Ag1 Te4 Y5 (I4/m) / r2SCAN / density 6.10 g/cc / E_hull (compound itself excluded from the hull) 17 meV/atom / cohesive energy (E_coh) 4.55 eV atom⁻¹ / density of states at the Fermi level 0.33 per eV per atom
Ba2MoO4 (I4/mmm) / r2SCAN / density 6.57 g/cc / E_hull (compound itself excluded from the hull) -9 meV/atom / cohesive energy (E_coh) 5.70 eV atom⁻¹ / density of states at the Fermi level 0.20 per eV per atom
Ag3SnAs7 (P21/m) / r2SCAN / density 6.25 g/cc / E_hull (compound itself excluded from the hull) 0 meV/atom / cohesive energy (E_coh) 2.91 eV atom⁻¹
Ba1 Cu4 S4 (P3̄m1) / r2SCAN+rVV10 / density 5.35 g/cc / E_hull (compound itself excluded from the hull) 169 meV/atom / cohesive energy (E_coh) 4.06 eV atom⁻¹ / density of states at the Fermi level 0.19 per eV per atom